First-principles data

r²SCAN run on manganese germanide Mn5Ge in Cmmm, No. 65 finished: modulus of rigidity = 50 GPa, Young's modulus = 123 GPa